{"formula": "palladium selenate", "sg": "#15", "xc": "r2SCAN+rVV10 with independent particles and HSE06's gap, at 589 nm", "birefringence Δn at 589 nm for a photon energy below the direct gap": 0.260, "refractive index n at 589 nm (below the direct band gap)": 2.06}
{"formula": "Cl6LiRb2Sc", "sg": "#225", "xc": "r2SCAN+rVV10 with independent particles and HSE06's gap, at 589 nm", "birefringence Δn at 589 nm for a photon energy below the direct gap": 0.000, "refractive index n at 589 nm (below the direct band gap)": 1.76}
{"formula": "yttrium fluoroselenide", "sg": "#194", "xc": "r2SCAN with independent particles and HSE06's gap, at 589 nm", "birefringence Δn at 589 nm for a photon energy below the direct gap": 0.129, "refractive index n at 589 nm (below the direct band gap)": 2.34}
{"formula": "O2Rb2Sn", "sg": "#19", "xc": "r2SCAN+rVV10 with independent particles and HSE06's gap, at 589 nm", "birefringence Δn at 589 nm for a photon energy below the direct gap": 0.107, "refractive index n at 589 nm (below the direct band gap)": 2.02}